First-principles data

When Hf5Al2C3 (R-3m) is calculated with r²SCAN, the (ρλ)_max (worst transport axis) is 79.0 ×10⁻¹⁶ Ω m².

When Sc3Zn2Si3 (Cmcm) is calculated with r²SCAN, the (ρλ)_max (worst transport axis) is 27.2 ×10⁻¹⁶ Ω m².

We ran r²SCAN+U+rVV10 on LiMn3Cl8 (C2/m) and found that its (ρλ)_max (worst transport axis) is 813 ×10⁻¹⁶ Ω m² and its spin polarisation of the current is 100 %.

We ran r²SCAN on Ni4Pt3 (R3) and found that its (ρλ)_max (worst transport axis) is 8.84 ×10⁻¹⁶ Ω m² and its spin polarisation of the current is 31 %.

When HfZr2Sb3 (Cmcm) is calculated with r²SCAN, the (ρλ)_max (worst transport axis) is 34.7 ×10⁻¹⁶ Ω m² and the spin polarisation of the current is -1 %.

When YCoIr (Imma) is calculated with r²SCAN, the (ρλ)_max (worst transport axis) is 16.4 ×10⁻¹⁶ Ω m² and the spin polarisation of the current is 23 %.

When Ti2MnNiPt2Ga2 (P-4m2) is calculated with r²SCAN, the (ρλ)_max (worst transport axis) is 33.9 ×10⁻¹⁶ Ω m² and the spin polarisation of the current is 0.0 %.

When ordered La3SiTe1.5Se0.5 (C2/m) is calculated with r²SCAN+rVV10, the (ρλ)_max (worst transport axis) is 34.3 ×10⁻¹⁶ Ω m².

We ran r²SCAN on Mg3RhIr2In3 (P-62m) and found that its (ρλ)_max (worst transport axis) is 20.5 ×10⁻¹⁶ Ω m².

We ran r²SCAN on HfRuSi (Ima2) and found that its (ρλ)_max (worst transport axis) is 80.3 ×10⁻¹⁶ Ω m².

When CaPd (Pnma) is calculated with r²SCAN, the (ρλ)_max (worst transport axis) is 41.7 ×10⁻¹⁶ Ω m².

When Y2Rh12Ge7 (P-6) is calculated with r²SCAN, the (ρλ)_max (worst transport axis) is 57.7 ×10⁻¹⁶ Ω m².

We ran r²SCAN on ScMg2ZrCu2Au2 (P-4m2) and found that its (ρλ)_max (worst transport axis) is 11.9 ×10⁻¹⁶ Ω m².

When molybdenum diarsenide (C2/m) is calculated with r²SCAN, the (ρλ)_max (worst transport axis) is 47.0 ×10⁻¹⁶ Ω m².

When Ti6CN (P-31c) is calculated with r²SCAN, the (ρλ)_max (worst transport axis) is 30.0 ×10⁻¹⁶ Ω m².

We ran r²SCAN on La6RuIrPt2 (R3) and found that its (ρλ)_max (worst transport axis) is 33.5 ×10⁻¹⁶ Ω m².

When LaMg4 (I4/m) is calculated with r²SCAN, the (ρλ)_max (worst transport axis) is 27.0 ×10⁻¹⁶ Ω m².

When Rh2IrPt9 (P4/mmm) is calculated with r²SCAN, the (ρλ)_max (worst transport axis) is 5.19 ×10⁻¹⁶ Ω m² and the spin polarisation of the current is -11 %.

We ran r²SCAN on CaMgIr (Pnma) and found that its (ρλ)_max (worst transport axis) is 24.1 ×10⁻¹⁶ Ω m².

We ran r²SCAN on Eu4PdPt3 (Pmm2) and found that its (ρλ)_max (worst transport axis) is 45.8 ×10⁻¹⁶ Ω m² and its spin polarisation of the current is -47 %.

When La8InAl2 (Immm) is calculated with r²SCAN, the (ρλ)_max (worst transport axis) is 26.0 ×10⁻¹⁶ Ω m².

We ran r²SCAN on Mg2Rh2B (Cmmm) and found that its (ρλ)_max (worst transport axis) is 33.1 ×10⁻¹⁶ Ω m².

We ran r²SCAN on Ba2Pt3Si5 (Ibam) and found that its (ρλ)_max (worst transport axis) is 35.8 ×10⁻¹⁶ Ω m².

When Hf2Cu4ZnAl (P-3m1) is calculated with r²SCAN, the (ρλ)_max (worst transport axis) is 31.4 ×10⁻¹⁶ Ω m².

We ran r²SCAN on HfAgB (Cmcm) and found that its (ρλ)_max (worst transport axis) is 60.3 ×10⁻¹⁶ Ω m².

We ran r²SCAN+rVV10 on BaYb2Sb2 (P-3m1) and found that its (ρλ)_max (worst transport axis) is 250 ×10⁻¹⁶ Ω m².

When Sc11Rh4Al9 (Cmmm) is calculated with r²SCAN, the (ρλ)_max (worst transport axis) is 60.9 ×10⁻¹⁶ Ω m².

We ran r²SCAN on Zr3MoRh2 (P-3m1) and found that its (ρλ)_max (worst transport axis) is 20.4 ×10⁻¹⁶ Ω m².

When TaRu2Rh (P4/mmm) is calculated with r²SCAN, the (ρλ)_max (worst transport axis) is 6.22 ×10⁻¹⁶ Ω m².

When Hf3CuZn3 (Imm2) is calculated with r²SCAN, the (ρλ)_max (worst transport axis) is 26.3 ×10⁻¹⁶ Ω m² and the spin polarisation of the current is -1 %.

When ThIrBC (P4/nmm) is calculated with r²SCAN, the (ρλ)_max (worst transport axis) is 25.4 ×10⁻¹⁶ Ω m².

When Zr4Co3Ge (Pm) is calculated with r²SCAN, the (ρλ)_max (worst transport axis) is 32.4 ×10⁻¹⁶ Ω m² and the spin polarisation of the current is 6 %.